At the PBEsol on HSE06 geometries level, Te on O's site in β-Ga2O3 [C2/m] (charge +1, spin 1/2, on the O site with 3 Ga at a mean 1.91 Å, about Cs symmetry, nucleus: Ga with 3 O at 1.82 to 1.83 Å and 1 Te at 2.51 Å, 2.51 Å from the atom with the most spin) (remark: this charge is never the stable one) shows a nuclear quadrupole coupling constant (NQCC) of gallium-69 of 45.2 MHz and a spin-up minus spin-down electron count in the atom's Voronoi cell of 0.004 electrons.

According to r2SCAN, a near-interface Ga dangling bond backed by three N, HfO2 on GaN(0001) (0.7 Å into the GaN from interface 1, the Ga face, (0001), of GaN against HfO2, total charge 0, reaction: Ga-H → bare Ga + H on a nearby anion) (remark: one path at one site in one model; the products have a lower arrangement; only H's modes are counted; not checked against measurements) has a zero-point energy of the transition state minus that of the reactant state, with hydrogen of -0.064 eV, a zero-point correction to the forward migration or reaction barrier for ²H of -0.046 eV, a ZPE(transition state) − ZPE(final state) for hydrogen of -0.136 eV, a ZPE(transition state) − ZPE(final state) for deuterium of -0.096 eV, a ZPE(final state) − ZPE(initial state), H isotope of 0.072 eV and a ΔE_ZPE (reaction, D) of 0.051 eV.

According to r2SCAN ΔSCF on r2SCAN+rVV10 geometries, an F atom (bonded to C of the surface) of reacted XeF2 (split into Xe (with no bond to the surface), CH3F (with CH3 from the slab, with no bond to the surface) and F (on Si)) on Si(111)–CH3 (one Si–CH3 bond on each surface Si) (coverage = 0.87/nm2) (remark: its lab check passed, but had no case like this; other products may be lower) has a F 1s core-level binding energy (CLBE, from the surface's pre-adsorption vacuum level, aligned to one measured peak) of 691.35 eV.

At the ωB97X-D3(BJ) level, gaseous La(NHMe)3⁻ (doublet, anion of: tris(methylamido)lanthanum) shows a La–N distance (center to ligand) of 2.337 Å, a smallest N–La–N valence angle of 110 degrees and a largest nitrogen–lanthanum–nitrogen bond angle of 111 degrees.

According to DD-PBE0 on HSE06 geometries, the N-Ta pair (NO–TaHf) in monoclinic hafnium(IV) oxide (charge -1, spin 1/2, on the O site with 4 Hf at a mean 2.20 Å, about C1 symmetry, nucleus: O with 2 Hf at 2.01 to 2.14 Å and 1 Ta at 2.05 Å, 2.05 Å from the atom with the most spin) has an a_iso(¹⁷O) of 3.50 MHz, an anisotropic part b of the ¹⁷O hyperfine interaction (A∥ = a_iso + 2b) of -4.06 MHz, a ¹⁷O quadrupolar coupling constant C_Q of -1.70 MHz and a spin-up minus spin-down electron count in the atom's Voronoi cell of 0.045 electrons.

According to LAK with a full core hole on r2SCAN geometries, an O atom (neighbours Zn at 1.94 Å (which has 4 O), Zn at 2.05 Å (4 O), In at 2.07 Å (5 O), Zn at 2.13 Å (4 O); 1.94 Å from the defect) at an O vacancy (charge +2; the missing O was bonded to 1 In, 1 Ga and 1 Zn; nearest metals Zn at 1.9 Å, In at 2.2 Å, Zn at 2.5 Å, Ga at 3.1 Å and Zn at 3.4 Å) in amorphous InGaZnO4 generated with a cooling rate of 270 K/ps (1 eV smearing, energy calibration from the experimental ZnO peak position) (remark: such values missed their lab check; a learned potential made the glass; includes a lasting rearrangement of the glass) has a rising-edge energy at 0.25 Mb in the O K-edge absorption spectrum of 531.44 eV, a centre of gravity of the oxygen K-edge X-ray absorption spectrum over 528–548 eV of 538.59 eV, an O K-edge XANES peak energy (peak 1 of 4) of 533.4 eV, a hν at the 2nd of 4 O K-edge absorption maxima of 539.3 eV, an O K-edge photoabsorption peak location (no. 3 of 4) of 542.8 eV and an E_peak (O K-edge XAS, peak 4 of 4) of 545.2 eV.

At the PBEsol on HSE06 geometries level, Ta in an interstitial position (Ta(i)) in zincblende gallium monoarsenide [F-43m, No. 216] (charge +2, spin 3/2, about Td symmetry, nucleus: Ga with 4 As at 2.45 to 2.46 Å, 8.39 Å from the atom with the most spin, mean of 24 alike) shows a spin-up minus spin-down electron count in the atom's Voronoi cell of 0.002 electrons.

According to r2SCAN, the F-Hf pair (FO–HfLa) in A-type lanthanum sesquioxide (net charge +2, on the oxygen lattice site with 6 O–La bonds of 2.73 Å) (remark: such values missed their lab check, which had only other elements) has an initial-state contribution to the La 3d XPS binding-energy shift from the pristine crystal, averaged over 2 atoms 3.0 Å from the defect centre of 0.26 eV, an initial-state contribution to the La 3d XPS binding-energy shift from the pristine crystal, averaged over 2 atoms 3.1 Å from the defect centre of 0.27 eV, an initial-state contribution to the La 3d XPS binding-energy shift from the pristine crystal, averaged over 2 atoms 4.0 Å from the defect centre of 0.38 eV, a defect-induced change in the 3d binding energy of one lanthanum atom 4.3 Å from the center of the defect (initial-state model, relative to the perfect crystal) of 0.16 eV and a defect-induced change in the 3d binding energy of one lanthanum atom 5.1 Å from the center of the defect (initial-state model, relative to the perfect crystal) of 0.32 eV.